{"formula": "Be2SiS4", "sg": "I-42m, no. 121", "case": "compare: mixture", "xc": "DFT (PBE)", "Eg (PBE) [eV]": 2.82}
{"formula": "AcCl3", "sg": "P6_3/m, no. 176", "case": "compare: elements", "xc": "DFT (PBE)", "Eg (PBE) [eV]": 5.08}
{"formula": "MgGa3Ge", "sg": "P4/nmm", "case": "compare: mixture", "xc": "DFT (PBE)", "Eg (PBE) [eV]": 0.00}